ZrTaC2 (R-3m) / GGA-PBEsol / D(E) averaged from about 0.2 eV below to about 0.2 eV above EF 0.281 states/eV per atom / Fermi velocity averaged over the Fermi surface 7.288 10⁵ m/s
NiAs-type SnCu (P63/mmc), (10-10) surface, 7.1 Å film / DFT-LDA / D(E) averaged from about 0.2 eV below to about 0.2 eV above EF 0.509 states/eV per atom
δ′-dititanium nitride (I4_1/amd), (100) facet, slab thickness = 8.2 Å / GGA-PBEsol / D(E) averaged from about 0.2 eV below to about 0.2 eV above EF 0.637 states/eV per atom
ordered Hf0.5Ti0.5Si (P2_1/m), (010) facet, slab thickness = 5.5 Å / DFT-LDA / D(E) averaged from about 0.2 eV below to about 0.2 eV above EF 0.531 states/eV per atom
CoPd (P-6m2), (11-20) surface, 9.3 Å film / GGA-PBEsol / D(E) averaged from about 0.2 eV below to about 0.2 eV above EF 1.281 states/eV per atom / degree of spin polarisation around EF -74.60 % / largest atomic spin magnetic moment 1.998 Bohr magnetons
FeNiTlS2 (I-4m2) / GGA-PBEsol (remark: not the ground state) / D(E) averaged from about 0.2 eV below to about 0.2 eV above EF 0.570 states/eV per atom / degree of spin polarisation around EF 45.53 % / largest atomic spin magnetic moment 1.622 Bohr magnetons
BeFeNiSi (F-43m), (110) facet, slab thickness = 7.6 Å / GGA-PBE (remark: doubtful) / D(E) averaged from about 0.2 eV below to about 0.2 eV above EF 0.690 states/eV per atom
AuCu I, (110) facet, slab thickness = 4.0 Å / GGA-PBE / D(E) averaged from about 0.2 eV below to about 0.2 eV above EF 0.336 states/eV per atom
cuprostibite (dicopper antimonide) / vdW-DF2 / D(E) averaged from about 0.2 eV below to about 0.2 eV above EF 0.292 states/eV per atom
Cu3Au-type TiPt3 / rev-vdW-DF2 / D(E) averaged from about 0.2 eV below to about 0.2 eV above EF 0.454 states/eV per atom / Fermi velocity averaged over the Fermi surface 2.494 10⁵ m/s
InLiO (P4/mmm), (110) facet, slab thickness = 10.7 Å / GGA-PBE / D(E) averaged from about 0.2 eV below to about 0.2 eV above EF 0.185 states/eV per atom
AlCu (C2/m) / r2SCAN+D3(BJ) / D(E) averaged from about 0.2 eV below to about 0.2 eV above EF 0.331 states/eV per atom